Compound; Space group; Case; Functional; Remark; Enthalpy of formation [eV per atom]
GaInSSe; Cm, no. 8; 2D sheet, 1 layer; PET-OMAD-S+D3(BJ) (machine-learned potential); -; -0.46
Y2Sc4AlInN8; Fmmm; -; AM05; doubtful: it includes the strain energy of another functional's geometry; -1.66
PbGe3SSeTe2; Pmm2; -; GGA-PBE; -; -0.21
Zr2Pt2Si3Ge; Pm; -; r²SCAN; doubtful: it includes the strain energy of another functional's geometry; -0.67